First-principles data

When C14H30CoN2O16 (P-1) is calculated with r²SCAN+U+rVV10, the site moments (Co) is 2.65 μB.
When AmFr5O6 (C2/m, No. 12) is calculated with DFT-r2SCAN, the site moments (Am) is 2.49 μB.
We ran r²SCAN+U on PuHgTl2Cl6 (R3, No. 146) and found that its site moments (Pu) is 3.88 μB.
We ran r²SCAN+rVV10 on Np3PaRb3S8 (R-3m, No. 166) and found that its site moments (Pa) is 0.97 μB and its site moments (Np) is 3.64 μB.
When CrFeF6 (R-3, No. 148) is calculated with r²SCAN+U, the site moments (Fe) is 4.10 μB, the site moments (Cr) is -2.36 μB and the site moments (F) is 0.07 μB.
When ScFe4B4 (P21/m) is calculated with DFT-r2SCAN, the site moments (Sc) is -0.04 μB.
We ran DFT-r2SCAN on ScPd2Ba3O9 (P-3m1, No. 164) and found that its site moments (Pd) is 0.15 μB.
We ran DFT-r2SCAN on AlBeMnCr (F-43m, No. 216) and found that its site moments (Cr) is 2.56 μB, its site moments (Mn) is -2.76 μB, its site moments (Be) is 0.07 μB and its site moments (Al) is -0.05 μB.
We ran r²SCAN+U+rVV10 on MnCuCs2Cl6 (P4/nmm, No. 129) and found that its site moments (Cu) is -0.49 μB and its site moments (Mn) is 4.30 μB.
We ran r²SCAN+rVV10 on PuLiKBr6 (P-31c, No. 163) and found that its site moments (Pu) is 4.01 μB and its site moments (Br) is -0.04 μB.
We ran r²SCAN+rVV10 on Sn2PuInCl8 (P-1, No. 2) and found that its site moments (Pu) is 4.72 μB.
When CoMn2Cr (Fm-3m, No. 225) is calculated with DFT-r2SCAN, the site moments (Cr) is -2.90 μB, the site moments (Mn) is 3.36 μB and the site moments (Co) is 1.59 μB.